Crystal & Case & Theory & Remark & Result \\
\hline
clean Si(100)-p(2×2) with buckled dimers & one impact of a neutral 12 eV H atom, incidence along the surface normal, lateral distance 1.79 Å to an Si atom at the top and 0.84 Å to an Si atom 1.4 Å below the top, slab temperature 0 K & r²SCAN molecular dynamics & not checked against measurements; the slab is thin for this impact; one trajectory, not a mean & number of target bonds broken and not re-formed 0.00 \\
uncovered (-111) face of HfO$_2$ in the monoclinic phase & one impact of a neutral 50 eV Xe atom, perpendicular impact, aimed 0.80 Å laterally from an O atom lying 1.2 Å beneath the top and 1.59 Å from a Hf atom 1.2 Å beneath the top, 0 K slab & r²SCAN molecular dynamics & not checked against measurements; one trajectory, not a mean & number of unrestored bonds in the slab between the remaining atoms, after relaxing 9; number of new bonds in the slab between the atoms that remain, after relaxing 11 \\